{"formula": "Pd(NH2OH)(OH)(H2O)2⁺ (aq)", "case": "square planar, singlet, ligand bound by 1 amine N, protonated at O on N; ligand, in any protonation state: hydroxylamine", "xc": "B3LYP-D4/C-PCM with no outer waters", "highest harmonic wavenumber [cm-1]": 3790}
{"formula": "aqueous C6H11N3O2²⁺", "case": "singlet, protonated at amine N, carboxyl O and ring N ×2; ligand, in any protonation state: L-histidinate", "xc": "B3LYP-D4/C-PCM with no outer waters", "highest harmonic wavenumber [cm-1]": 3681}
{"formula": "[TaOF4(OH)]²⁻ dianion in the aqueous phase", "case": "octahedral, singlet", "xc": "B3LYP-D4/C-PCM with no outer waters", "highest harmonic wavenumber [cm-1]": 3808}
{"formula": "Al(NCS)(H2O)5²⁺ (aq)", "case": "octahedral, singlet, ligand bound by 1 N; ligand, in any protonation state: thiocyanate", "xc": "B3LYP-D4/C-PCM with no outer waters", "highest harmonic wavenumber [cm-1]": 3801}
{"formula": "[Cu(C4H4O4)(H2O)5] species in an aqueous medium", "case": "octahedral, doublet, ligand bound by 1 carboxyl O; ligand, in any protonation state: succinate", "xc": "B3LYP-D4/C-PCM with no outer waters", "highest harmonic wavenumber [cm-1]": 3844}
{"formula": "aqueous [VO2Cl(OH)]⁻", "case": "tetrahedral, singlet", "xc": "B3LYP-D4/C-PCM with no outer waters", "highest harmonic wavenumber [cm-1]": 3769}
{"formula": "[In(N2H5)(OH)(H2O)4]3+ (solvent: water)", "case": "octahedral, singlet, ligand bound by 1 amine N, protonated at amine N; ligand, in any protonation state: hydrazine", "xc": "B3LYP-D4/C-PCM with no outer waters", "highest harmonic wavenumber [cm-1]": 3797}
{"formula": "aqueous [Cu(C2H3N)(H2O)5]²⁺", "case": "octahedral, doublet, ligand bound by 1 N; ligand, in any protonation state: acetonitrile", "xc": "B3LYP-D4/C-PCM with no outer waters", "highest harmonic wavenumber [cm-1]": 3841}
{"formula": "aqueous HCO3⁻", "case": "singlet, protonated at O; ligand, in any protonation state: carbonate", "xc": "B3LYP-D4/C-PCM with no outer waters", "highest harmonic wavenumber [cm-1]": 3760}
{"formula": "aqueous [CrO3Cl2]²⁻", "case": "trigonal bipyramidal, singlet", "xc": "B3LYP-D4/C-PCM with no outer waters", "highest harmonic wavenumber [cm-1]": 976}
{"formula": "aqueous [MoO(NH2OH)(OH)3]", "case": "distorted square pyramidal, doublet, ligand bound by 1 O on N, protonated at amine N; ligand, in any protonation state: hydroxylamine", "xc": "B3LYP-D4/C-PCM with no outer waters", "highest harmonic wavenumber [cm-1]": 3775}
{"formula": "Ce(O2)(H2O)6²⁺ (aq)", "case": "distorted dodecahedral, singlet, ligand bound by 2 O; ligand, in any protonation state: peroxide", "xc": "B3LYP-D4/C-PCM with no outer waters", "remark": "a structure keeps a stray imaginary mode", "highest harmonic wavenumber [cm-1]": 3829}
{"formula": "[CrO3F2]²⁻ dianion in the aqueous phase", "case": "trigonal bipyramidal, singlet", "xc": "B3LYP-D4/C-PCM with no outer waters", "highest harmonic wavenumber [cm-1]": 951}
{"formula": "aqueous [Cu(C3H4N2)2(H2O)4]²⁺", "case": "octahedral, doublet, ligand bound by 2 ring N, protonated at ring N ×2; ligand, in any protonation state: imidazole", "xc": "B3LYP-D4/C-PCM with no outer waters", "highest harmonic wavenumber [cm-1]": 3846}
{"formula": "aqueous [VF5(OH)]⁻", "case": "octahedral, singlet", "xc": "B3LYP-D4/C-PCM with no outer waters", "highest harmonic wavenumber [cm-1]": 3732}
{"formula": "[Ru(C3H4N2)(H2O)5]3+ (solvent: water)", "case": "octahedral, doublet, ligand bound by 1 ring N, protonated at ring N; ligand, in any protonation state: pyrazole", "xc": "B3LYP-D4/C-PCM with no outer waters", "highest harmonic wavenumber [cm-1]": 3787}
{"formula": "[Co(CH2N5)(OH)(H2O)3] species in an aqueous medium", "case": "trigonal bipyramidal, quartet, ligand bound by 1 ring N; ligand, in any protonation state: 5-aminotetrazolate", "xc": "B3LYP-D4/C-PCM with no outer waters", "highest harmonic wavenumber [cm-1]": 3830}
{"formula": "[InF5(H2O)]²⁻ dianion in the aqueous phase", "case": "octahedral, singlet", "xc": "B3LYP-D4/C-PCM with no outer waters", "highest harmonic wavenumber [cm-1]": 3820}
{"formula": "Au(C2H5NO2)(OH)(H2O)2²⁺ (aq)", "case": "square planar, singlet, ligand bound by 1 amine N, protonated at carboxyl O; ligand, in any protonation state: glycinate", "xc": "B3LYP-D4/C-PCM with no outer waters", "highest harmonic wavenumber [cm-1]": 3736}
{"formula": "[FeCl3(H2O)3] species in an aqueous medium", "case": "distorted octahedral, sextet", "xc": "B3LYP-D4/C-PCM with no outer waters", "highest harmonic wavenumber [cm-1]": 3818}
{"formula": "Co(C2H7NO)(OH)(H2O)3⁺ (aq)", "case": "octahedral, quartet, ligand bound by 1 alcohol OH and 1 amine N, protonated at coordinated alcohol O; ligand, in any protonation state: ethanolamine", "xc": "B3LYP-D4/C-PCM with no outer waters", "highest harmonic wavenumber [cm-1]": 3834}
{"formula": "[AsCl(OH)2] species in an aqueous medium", "case": "trigonal pyramidal, singlet", "xc": "B3LYP-D4/C-PCM with no outer waters", "highest harmonic wavenumber [cm-1]": 3723}
{"formula": "[WO2(C2H4NO2)(OH)(H2O)] species in an aqueous medium", "case": "distorted octahedral, singlet, ligand bound by 1 amine N and 1 carboxyl O; ligand, in any protonation state: glycinate", "xc": "B3LYP-D4/C-PCM with no outer waters", "highest harmonic wavenumber [cm-1]": 3823}
{"formula": "Ce(C2H6O7P2)(H2O)7²⁺ (aq)", "case": "tricapped trigonal prismatic, singlet, ligand bound by 2 phosphoryl O, protonated at alcohol O and phosphoryl O ×2; ligand, in any protonation state: 1-hydroxyethane-1,1-diphosphonate", "xc": "B3LYP-D4/C-PCM with no outer waters", "highest harmonic wavenumber [cm-1]": 3831}
{"formula": "aqueous [MoO2(OH)(H2O)3]⁺", "case": "distorted octahedral, singlet", "xc": "B3LYP-D4/C-PCM with no outer waters", "highest harmonic wavenumber [cm-1]": 3816}
{"formula": "[AgI3]²⁻ dianion in the aqueous phase", "case": "trigonal planar, singlet", "xc": "B3LYP-D4/C-PCM with no outer waters", "highest harmonic wavenumber [cm-1]": 118}
{"formula": "[B(H2PO4)(OH)2] species in an aqueous medium", "case": "trigonal planar, singlet, ligand bound by 1 phosphoryl O, protonated at phosphoryl O ×2; ligand, in any protonation state: phosphate", "xc": "B3LYP-D4/C-PCM with no outer waters", "highest harmonic wavenumber [cm-1]": 3805}
{"formula": "WO2(OH)(H2O)3⁺ (aq)", "case": "distorted octahedral, singlet", "xc": "B3LYP-D4/C-PCM with no outer waters", "highest harmonic wavenumber [cm-1]": 3808}
{"formula": "[RuF3(OH)(H2O)2] species in an aqueous medium", "case": "octahedral, triplet", "xc": "B3LYP-D4/C-PCM with no outer waters", "highest harmonic wavenumber [cm-1]": 3791}
{"formula": "aqueous [SnF2(OH)]⁻", "case": "trigonal pyramidal, singlet", "xc": "B3LYP-D4/C-PCM with no outer waters", "highest harmonic wavenumber [cm-1]": 3789}
{"formula": "[Mg(C2H4O7P2)(H2O)4]²⁻ dianion in the aqueous phase", "case": "octahedral, singlet, ligand bound by 2 phosphoryl O, protonated at alcohol O; ligand, in any protonation state: 1-hydroxyethane-1,1-diphosphonate", "xc": "B3LYP-D4/C-PCM with no outer waters", "highest harmonic wavenumber [cm-1]": 3842}
{"formula": "aqueous [B(HO2)(OH)3]⁻ ion", "case": "tetrahedral, singlet, ligand bound by 1 O, protonated at O; ligand, in any protonation state: peroxide", "xc": "B3LYP-D4/C-PCM with no outer waters", "highest harmonic wavenumber [cm-1]": 3819}